First-principles data

## amorphous InGaZnO4 with 6.9 OH per nm², In atom (in C5H8InO3; bonded to 3 O, and to 3 O of the surface) of the adsorbed product of the step O-In(acac)2* + H2O → O-In(OH)(acac)* + Hacac (earlier: In(acac)3 binds at O-H and loses acac as Hacac), coverage 0.86 per nm²
HSE06 ΔSCF on r2SCAN+rVV10 geometries results
remark: its lab check passed, but had no case like this; one small patch, and a learned potential made the glass; the surface is metastable, as it has a lower form; its calibration, in a metal, may not carry over; the product may have lower forms
EB(In 3d5/2) (adsorbate-free surface E_vac = 0, calibrated to one experimental line): 449.27 eV

## clean InP(110), surface In atom (bonded to 3 P, and to O of the adsorbate; 0.4 Å below the adsorbate-free surface's top heavy atom) beside intact adsorbed hexafluoroacetylacetone (enol), surface coverage 0.68 nm⁻²
HSE06 ΔSCF on r2SCAN+rVV10 geometries results
remark: its lab check passed, but had no case like this; its calibration, in a metal, may not carry over
EB(In 3d5/2) (adsorbate-free surface E_vac = 0, calibrated to one experimental line): 448.97 eV

## bare bixbyite In2O3(111), surface In atom (bonded to 5 O, and to Cl of the adsorbate; 0.8 Å below the adsorbate-free surface's top heavy atom) beside reacted HfCl4 (split into Cl3Hf (on In and O) and Cl (on In)), coverage 0.56 per nm²
HSE06 ΔSCF on r2SCAN+rVV10 geometries results
remark: its lab check passed, but had no case like this; its calibration, in a metal, may not carry over; other products may be lower
EB(In 3d5/2) (adsorbate-free surface E_vac = 0, calibrated to one experimental line): 449.28 eV

## bare InAs(110), surface In atom (bonded to 3 As, and to C of the adsorbate; 0.1 Å below the adsorbate-free surface's top heavy atom) beside the adsorbed product of the step ZnEt2 → ZnEt* + Et*, coverage 0.64 per nm²
PBEsol ΔSCF on r2SCAN+rVV10 geometries results
remark: its lab check passed, but had no case like this; its calibration, in a metal, may not carry over; the product may have lower forms
EB(In 3d5/2) (adsorbate-free surface E_vac = 0, calibrated to one experimental line): 448.70 eV